Computed values

Ga3AsTeSe2 (space group Cm) by DFT (r2SCAN) => electronic dielectric permittivity ε<sub>el</sub> (r2SCAN meta-GGA) 8.96